Calculated properties

Crystal  System  Method  Remark  Result
N_O in a-In2O3  at an O site originally bonded to In at 2.09 Å, In at 2.14 Å, In at 2.17 Å  r²SCAN  a learned potential made the glass; not checked against measurements, and a related check on crystals missed; one site in one model  transition level above valence band (+1/-1) 1.34 eV
a-HfO2 with a surface OH coverage of 6.7 per nm²  reaction [C6H6N]* + Hf(MeCp)2Me2 → Me* + [C6H6N]Hf(MeCp)2Me (Hf(MeCp)2Me2 = dimethylbis(methylcyclopentadienyl)hafnium) at a full inhibitor layer of aniline (bound by aniline + OH* → C6H6N* + H2O; 4.2 per nm²), less one molecule per cell,, 1.19 nm² cell  HSE06-D3(BJ)//r²SCAN+rVV10  not checked against measurements; one patch of a glass that a learned potential made  reaction energy (from the separated reactants to the adsorbed products) -0.61 eV; reaction energy (from the separated reactants to the separated products) 0.71 eV
the gas-phase dissociation MgF(OH)⁻ → MgF⁻ + OH  -  ωB97M-V//ωB97X-D3(BJ)  not checked against measurements  dissociation energy at 0 K 3.63 eV
H3PO4(aq) + Si(OH)3(OSiF3)(aq) → Si(OH)3(OP(O)(OH)2)(aq) + SiF3(OH)(aq)  undissociated molecules at 1 mol/L in pure water, no explicit solvent  ωB97M-V/C-PCM//B3LYP-D4  checked against only a few measurements  Gibbs energy of reaction at 25 °C 6.2 kJ/mol